Calculated properties

Formula & Symmetry & Case & Method & Remark & Result \\
\hline
TaCoW$_{2}$ & F-43m & - & DFT (PBEsol) & not the ground state & crystal density 16.87 g/cc; average nearest-neighbor distance 2.688 angstrom; a 6.207 angstrom; mean distance d$_{avg}$ of the 8 nearest atoms from the Co site 2.688 angstrom \\
CrTi$_{4}$NbN$_{6}$ & P-3m1 & - & DFT (LDA) & - & net magnetic moment μ 0.16 μ_B/atom \\
Ba$_{3}$Ti$_{2}$SnO$_{9}$ & Pmm2 & uniaxially strained by -0.8% along [100] & DFT (PBE) & - & cell volume per atom 13.8 Å3/atom \\
YInN$_{2}$ & P4/mmm & uniaxially strained by +1% along [110] & PW91 & doubtful & average DOS within approximately ±0.2 eV of the Fermi level 0.034 states/eV per atom \\
RbYCdN2 & Ima2 & - & revTPSS & doubtful: it includes the strain energy of another functional's geometry & energy relative to the P-4m2 ordering 105.6 meV atom⁻¹ \\
K$_{2}$Fe$_{3}$Ge$_{5}$O$_{14}$ & P-1 & - & PBE+U & - & net magnetic moment μ 0.17 μ_B/atom \\
WMo$_{2}$N$_{3}$ & Cmc2$_{1}$ & 10 GPa & DFT (r2SCAN) & - & cell volume per atom 9.8 Å3/atom \\
ZrAg & P4/mmm & - & PET-MAD-S 1.6 (machine-learned potential) & - & θ$_{D}$ from the mean sound velocity 214.3 K \\